DFT results

With r²SCAN, we obtain for a neutral Zr vacancy (3-fold site) in Zr3C2S (P63/mmc) (48-atom cell) a density of states within about 0.4 eV of the Fermi level of 0.199 states/eV per atom. Calculations on ZnAl$_{2}$SeTe$_{3}$ (P1, #1) with PET-OMat-S (machine-learned potential) yield a bulk modulus of 31 GPa.